CuAu-I ordered In0.5Ga0.5As [P-4m2, no. 115], V_In–S_As pair, an ordered alloy, in its lowest form at each charge / DD-r2SCAN (remark: not checked against measurements) / Ω_rel for q = -1 with E_F at the valence-band maximum: -27.7 Å³ / relaxation volume in charge state -1 with the Fermi level at the conduction band minimum: -43.7 Å³ / ∂E^f/∂ε_biax, (001) plane, tensile ε > 0, q = -1, E_F = VBM: 229 meV/% / min ∂E_form/∂ε for uniaxial stress along tetragonal [100], tension positive, minimum taken over orientations, charge state q = -1, ε_F = VBM: 68 meV/% / upper limit over orientations of the formation energy vs. tensile strain slope, [100] uniaxial stress in the tetragonal setting, charge -1, Fermi energy at the valence band edge: 158 meV/%
Ni(CH3CH(CH3)NC(CH3)NC(CH3)CH3) adsorbed on Al-terminated Ni2Al3(10-11) / r2SCAN+rVV10//rev-vdW-DF2 (remark: the same calculation in rev-vdW-DF2 missed its lab check) / formation energy referenced to solid Ni and gas-phase CH4, NH3 and H2: 5.56 eV
product complex of the gas-phase abstraction Al(N(CH3)2)3 + O → Al(CH3NCH2)(N(CH3)2)2 + OH, triplet / PBE0-D3(BJ)//ωB97X-D3(BJ) (remark: not checked against measurements) / 298 K enthalpy referenced to the isolated reactants: -361.9 kJ/mol
C diffusion in bulk Cu / PBEsol (remark: the same calculation in r2SCAN missed its lab check) / C interstitial migration energy barrier: 1.20 eV
a shorted capacitor of polar (Pca21) ZrO2 (001) between W(110) electrodes, 8 cation planes thick, bcc W strained to fit the film, abrupt single-domain model, polarization counted from cubic fluorite, with 1/2 H added for each outermost cation at its top interface, at the top electrode / RPBE on r2SCAN+rVV10 geometries (remark: the same calculation in r2SCAN+rVV10 missed its lab check; includes any change in the interface's bonding) / electron barrier change ΔΦ_n upon polarization switching (away from the electrode minus toward it): -0.18 eV
Zn2SnO4 (P4122) doped with Al on 3.12% of the Zn sites (7.7×10²⁰ cm⁻³), periodic array of neutral dopants, site beside 6 O, at the undoped r2SCAN lattice / r2SCAN (remark: not checked against measurements) / mean linear eigenstrain of the cell: -0.004 % / eigenstrain along the c axis: 0.063 % / relative change in lattice parameter perpendicular to c at zero stress: -0.037 % / fractional lattice constant change divided by dopant number density: -0.05 Å³ / calculated band gap change due to dopant-induced lattice strain alone: -0.002 eV
4H-SiC, Rh_i defect, 4H polytype, charge +1, spin 1, about C3v symmetry, nucleus: Si with 4 C at 1.85 to 1.88 Å, 4.0 Å from the atom with the most spin, mean of 3 alike / PBEsol on HSE06 geometries (remark: the ground state is unsure) / N↑ − N↓ in the atom's Voronoi cell: 0.031 electrons
an extra C atom in amorphous Ta50C25N25, mean over cells / r2SCAN on a learned potential's geometries (remark: one hop may have a higher saddle; exchange with the host's own atoms wasn't searched, and may be easier; a learned potential made the glass) / average hop distance along the lowest-barrier percolating path: 1.4 Å